compound, symmetry, functional, lightness in the CIE L*a*b* color space, a*, CIELAB b*, chroma in the CIE L*a*b* colour space
holmium iridium germanide Ho4Ir7Ge6, "Im-3m, cubic", DFT-r2SCAN, 76, -4, 0.00, 4